{"formula": "YPt3P", "sg": "Pm", "case": "point defect Y_{i}[0], relative to the pure elements, supercell of 30 atoms", "xc": "HSE06 hybrid DFT", "remark": "doubtful: it includes the strain energy of another functional's geometry", "defect formation energy [eV]": 0.8}
{"formula": "Sr2MgAu4Si3", "sg": "P-4m2", "case": "point defect Au_{i}[0], relative to the pure elements, supercell of 40 atoms", "xc": "MS-B86bl", "remark": "doubtful: it includes the strain energy of another functional's geometry", "defect formation energy [eV]": 1.7}